Computed values

| formula | symmetry | system | method | remark | result |
|---|---|---|---|---|---|
| amorphous ternary oxide containing gallium and zinc in a mole ratio of 1 to 2 | - | O atom (bonded to 1 Ga and 3 Zn; 3.21 Å from the defect) at interstitial H (charge +1; as a hydroxyl; nearest metals Zn at 2.2 Å, Ga at 2.5 Å, Zn at 2.5 Å, Zn at 2.9 Å and Ga at 3.0 Å) | r2SCAN | such values missed their lab check; a learned potential made the glass | quadrupole coupling C_Q of ¹⁷O -3.43 MHz; field-gradient asymmetry η 0.55 |
| Nb2N | P-31m | Ga on Nb's site | PBEsol on r2SCAN geometries | not checked against measurements | solution energy (against bulk Ga and bulk Nb) 2.27 eV |
| the second transition state in the aqueous cleavage of the Si-O bond of Si(OH)3-OSi(OH)3 (a cluster model of SiO2) by H3PO4 | - | 1 further explicit water, etchant at 1 mol/L, associative path; at this point: 2 H transfers | B3LYP-D4/C-PCM | - | Si-O distance (bond to the leaving group) 1.865 Å; magnitude of the imaginary frequency 322 cm-1 |
| c-Si | - | S_Si–Sb_Si pair, charge 0, spin 1/2, about C3v symmetry, nucleus: Si with 4 Si at 2.35 to 2.37 Å, 3.75 Å from the atom with the most spin, mean of 6 alike | HSE06 | the cell is far too small for this state | net spin on the atom (in its Voronoi cell) 0.013 electrons; net s spin on the atom (in its PAW sphere) 0.002 electrons; net p spin on the atom (in its PAW sphere) 0.001 electrons; net d spin on the atom (in its PAW sphere) 0.001 electrons |
| V_O–2H complex in low-density a-InGaZnO4 (4.75 g/cm³) | - | avg. over sites | HISS + transition-state theory with r2SCAN prefactors | a learned potential made the glass; not checked against measurements; a larger cell would probably lower r2SCAN's barrier at some sites | log10 of the lowest-barrier hop's rate per second (charge 0, from two H on metals to H2, at 100 °C) -8.5; log10 of the lowest-barrier hop's rate per second (charge 0, from two H on metals to H2, at 250 °C) -2.3; log10 of the lowest-barrier hop's rate per second (charge 0, from two H on metals to H2, at 400 °C) 1.2 |
| amorphous ternary oxide containing gallium and zinc in a mole ratio of 5 to 1 | - | O atom (bonded to 2 Ga and 1 Zn; 2.58 Å from the defect) at interstitial H (charge +1; as a hydroxyl; nearest metals Ga at 2.3 Å, Ga at 2.4 Å, Ga at 2.7 Å, Ga at 2.9 Å and Ga at 3.0 Å) | HSE06 on r2SCAN geometries | such values missed their lab check; a learned potential made the glass; the sign means little, as η is near 1 | quadrupole coupling C_Q of ¹⁷O 5.51 MHz |
| amorphous ternary oxide containing indium and gallium in a mole ratio of 2 to 1 | - | O atom (of a hydroxyl; neighbours Ga at 1.93 Å (which has 5 O), In at 2.21 Å (6 O), Ga at 2.34 Å (5 O); H at 0.983 Å; 0.98 Å from the defect) at interstitial H (charge +1; as a hydroxyl; nearest metals Ga at 2.4 Å, In at 2.6 Å, Ga at 2.8 Å, Ga at 2.9 Å and In at 3.0 Å), 1 eV broadening, energies calibrated against the measured ZnO peak | LAK with a full core hole on r2SCAN geometries | not checked against measurements; a learned potential made the glass | peak cross-section of the O K-edge absorption (1st of 2 peaks) 1.14 Mb; peak cross-section of the O K-edge absorption (2nd of 2 peaks) 1.13 Mb |
| Ru | P63/mmc | randomly distributed substitutional Ti on Ru sites, c = 3.1/100 per lattice site, no phonons, direction-averaged | PBEsol + Kubo-Greenwood | - | residual resistivity 11.2 μΩ cm; residual resistivity per defect concentration 3.6 μΩ cm per % of sites |
| hexagonal La2O3 | P-3m1 | N on O's site next to Sr on La's site, charge +3, spin 1/2, on the O site with 4 La at a mean 2.39 Å, about C1 symmetry, nucleus: Sr with 7 O at 2.42 to 2.86 Å and 1 N at 2.66 Å, part of the defect, 2.66 Å from the atom with the most spin | HSE06 | the isotropic part lacks core polarization | principal ⁸⁷Sr hyperfine value (smallest in size) -2.34 MHz; principal ⁸⁷Sr hyperfine value (middle in size) -2.92 MHz; principal ⁸⁷Sr hyperfine value (largest in size) -4.00 MHz |
| zinc-blende GaAs | F-43m | Tc on Ga's site, net spin 1 μB at charge +1 and 0 μB at charge 0 | HISS | this method missed its lab check | transition level above valence band (+1/0) 0.21 eV; transition level below conduction band (+1/0) 1.51 eV |
| the reaction CH2CH(CH2)O* + O* → CH2CH(CH)O* + OH* on Rh(100) | - | - | harmonic transition-state theory on optB88-vdW//rev-vdW-DF2 | the same calculation in rev-vdW-DF2 missed its lab check on barriers | log10 of the forward rate constant in s⁻¹ (200 °C, per site at unit coverages) 1.8; log10 of the forward rate constant in s⁻¹ (300 °C, per site at unit coverages) 3.7; log10 of the forward rate constant in s⁻¹ (400 °C, per site at unit coverages) 5.0; log10 of the backward rate constant in s⁻¹ (300 °C, per site at unit coverages) 5.0 |
| reaction Hf(NH2)Cp2Cl2* → Hf(HCl)Cp2(NH)Cl* on Hf/N-terminated HfN(100) | - | - | r2SCAN+rVV10//rev-vdW-DF2 | this method puts whole depositions too far uphill; an adsorbate's ring lies on the surface, and has nearly left its metal | reaction energy (each species adsorbed separately) 1.68 eV |
| N_O in amorphous In-Ga-Zn-O (In:Ga:Zn = 1:1:4) | - | - | DD-PBE0 | a learned potential made the glass; not checked against measurements, and a related check on crystals missed | standard deviation over sites of the transition level (+1/-1) 0.22 eV; standard deviation over sites of the transition level above valence band (+1/-1) 0.20 eV |
| a-In–Ga–Zn–O with cation ratio In:Ga:Zn = 2:3:1 | - | Ga atom (bonded to 4 O; 3.72 Å from the defect) at an O vacancy holding one H (charge +1; as H on metal; the missing O was bonded to 2 Ga and 1 Zn; nearest metals Ga at 1.7 Å, Zn at 2.2 Å, Ga at 2.2 Å, Zn at 2.8 Å and Ga at 3.2 Å) | r2SCAN | not checked against measurements; a learned potential made the glass; includes a lasting rearrangement of the glass; without the cell's charged background, about 0.2 eV higher per unit of positive charge; with the core hole its sign may differ | initial-state Ga 1s binding-energy shift (relative to its element's mean in the defect-free film) 0.14 eV; initial-state Ga 1s binding-energy shift (relative to the same atom without the defect) 0.18 eV |
| SiHCl2 adsorbed on Si-terminated MnP-type RhSi(011) (axes b < a < c) precovered with 4.4 CH2CHCH2 per nm² | - | 1.58 nm² cell | r2SCAN+rVV10//rev-vdW-DF2 | the same calculation in rev-vdW-DF2 missed its lab check on clean surfaces; the layer rearranges into a higher form than its reference, and a lower one may exist | formation energy (against HCl(g), SiH4(g) and H2(g)) -2.20 eV |
| the reaction CH2C(OH)CHCO* → CH2C(O)CHCO* + H* on Pt(111) | - | - | harmonic transition-state theory on optB88-vdW//rev-vdW-DF2 | the same calculation in rev-vdW-DF2 missed its lab check on barriers | log10 of the forward rate constant in s⁻¹ (200 °C) 8.4; log10 of the forward rate constant in s⁻¹ (300 °C) 9.2; log10 of the forward rate constant in s⁻¹ (400 °C) 9.8; log10 of the backward rate constant in s⁻¹ (300 °C, per site at unit coverages) 9.6; log10 of the reaction probability per collision from the gas (300 °C) 0.0 |
| a Si vacancy near the interface of HfO2/SiO2 on Si(001) | - | 1.7 Å into the Si from interface 1, the upper (001) face of Si against SiO2, at a site bonded to 4 Si, Fermi level at the VBM of Si, against Si | r2SCAN | one site in one model; includes a wider rearrangement of the stack; not checked against measurements | formation energy (charge 0) 3.39 eV; formation energy (charge -1) 3.78 eV |
| amorphous ternary oxide containing indium and zinc in a mole ratio of 2 to 1 | - | O atom (bonded to 4 In; 3.84 Å from the defect) at an O vacancy with one H 4.4 Å away (charge -1; as H on metal; the missing O was bonded to 2 In and 2 Zn; the metals nearest to the vacant site are In at 1.8 Å, In at 2.0 Å, Zn at 2.2 Å, Zn at 3.2 Å and In at 3.5 Å) | r2SCAN | not checked against measurements; a learned potential made the glass; the structure isn't a minimum in HSE06; it may ionize in a larger cell; metals trap two of the electrons, and in HSE06 such forms are almost never as stable as charge +1; without the cell's charged background, about 0.2 eV higher per unit of positive charge; with the core hole its sign may differ | initial-state O 1s binding-energy shift (relative to its element's mean in the defect-free film) -0.04 eV; initial-state O 1s binding-energy shift (relative to the same atom without the defect) -0.09 eV |
| CN4Si2 | Aea2 | point defect Ag_Si, chemical potentials referenced to the elemental phases | HSE06 | not checked against measurements | formation energy with Fermi level in mid gap 7.84 eV; most stable charge with Fermi level in mid gap -2 e; formation energy with Fermi level at valence band top (charge +2) 7.07 eV; formation energy with Fermi level at valence band top (charge +1) 7.79 eV; formation energy with Fermi level at valence band top (charge -1) 11.48 eV; formation energy with Fermi level at valence band top (charge -2) 13.62 eV |
| HfO2(001) (monoclinic, hydroxylated, bridging OH at 7.6 nm⁻²) | - | C atom (in C11H24HfN3; bonded to H, 2 C and Hf; one of 5 alike) of reacted HfCp(NMe2)3 (turned into C11H24HfN3 (with H from the slab, on Hf and O)), coverage = 0.95/nm2 | HSE06 ΔSCF on r2SCAN+rVV10 geometries | not checked against measurements; other products may be lower | core-level C 1s binding-energy shift (relative to C bonded to H, 2 C and Hf in gaseous HfCp(NMe2)3) 0.13 eV |
| 2H-MoTe2 | P63/mmc | point defect Ir_Mo | r2SCAN+rVV10 with HSE06 band edges | spin-orbit coupling matters here, and is left out; less sure for a partly filled d or f shell | transition level above valence band (+1/0) 0.57 eV; transition level below conduction band (+1/0) 0.62 eV; transition level above valence band (0/-1) 1.01 eV; transition level below conduction band (0/-1) 0.18 eV |
| first intermediate of Si–Ge bond scission in SiH2(GeH3)-GeH3 (SiGe cluster model) by HF in water | - | 4 further explicit waters, etchant at 1 mol/L, associative path; at this point: adduct | B3LYP-D4/C-PCM | - | Si-Ge distance (bond to the leaving group) 2.544 Å; Si-F distance (new bond) 1.853 Å; angle between the new bond and the bond to the leaving group 178 degrees |
| single Hf adatom on freestanding 1H-MoS2 monolayer with a vertical O_S + O_S substitutional pair | - | - | HSE06+rVV10 on r2SCAN+rVV10 geometries | the same calculation in r2SCAN+rVV10 missed its lab check; the atom pulls one of the sheet's from its place | binding energy (at its deepest site, against the free atom, positive if bound) 5.46 eV; energy relative to the free atom (at the transition state for passing through) -2.88 eV; energy relative to an adatom on the pristine sheet (at its deepest site) -2.83 eV; energy relative to an adatom on the pristine sheet (at the transition state for passing through) -0.24 eV |
| the reactant complex of the gas-phase ligand exchange TaH2Cl3 + BH3 → TaH3Cl2 + BH2Cl | - | singlet | ωB97M-V//ωB97X-D3(BJ) | not checked against measurements | enthalpy at 298 K relative to the separated reactants -168.9 kJ/mol |